cyclo[CH2CH2CHCHCH]* → CpH* + H* on Mo(110) by harmonic transition-state theory on optB88-vdW//rev-vdW-DF2 (remark: the same calculation in rev-vdW-DF2 missed its lab check on barriers) -> log₁₀ of the forward rate constant k_f (s⁻¹) at 200 °C 11.5, log₁₀ of the forward rate constant k_f (s⁻¹) at 300 °C 11.7, log₁₀ of the forward rate constant k_f (s⁻¹) at 400 °C 11.8, 300 °C reverse rate constant per site at unit coverages, log10(k/s⁻¹) 6.2
NH3* → NH2* + H* on Ru(0001) already carrying 11.8 × 10¹⁴ O adatoms/cm², slab cell with a surface area of 1.02 nm² by harmonic transition-state theory on rev-vdW-DF2 (remark: this method missed its lab check on clean surfaces' barriers) -> log₁₀ of the forward rate constant k_f (s⁻¹) at 200 °C -4.8, log₁₀ of the forward rate constant k_f (s⁻¹) at 300 °C -1.6, log₁₀ of the forward rate constant k_f (s⁻¹) at 400 °C 0.6, 300 °C reverse rate constant per site at unit coverages, log10(k/s⁻¹) 9.4
the reaction RhCl(CO)2* + H* → Rh(CO)2* + HCl* on Rh(111) precovered with 11.9 H per nm², 1.01 nm² cell by harmonic transition-state theory on rev-vdW-DF2 (remark: this method missed its lab check on clean surfaces' barriers; no saddle was found on the path; may be too fast, as any rise to the separated fragments isn't counted) -> log10 of the forward rate constant in s⁻¹ at 200 °C, per site at unit coverages 0.8, log10 of the forward rate constant in s⁻¹ at 300 °C, per site at unit coverages 3.5, log10 of the forward rate constant in s⁻¹ at 400 °C, per site at unit coverages 5.5